DFT results

## three-step thermal ALD of Rh on the Rh(111) surface with sequential Rh(CH2CHCH2)3, NH3 and H2 exposures, doses: 10 Pa for 2 s then 100 Pa for 10 s then 100 Pa for 10 s, with 5 s purges
a mean-field microkinetic model on optB88-vdW//rev-vdW-DF2 (worse than guessing on published processes) results
remark: this model missed its lab check; the model has no sink for the precursor's carbon, so any that stays limits growth; self-limited growth
net Rh growth per cycle (100 °C): 0.64 atoms/nm²
net Rh growth per cycle (200 °C): 1.3 atoms/nm²
net Rh growth per cycle (300 °C): 1.3 atoms/nm²
net Rh growth per cycle (400 °C): 1.4 atoms/nm²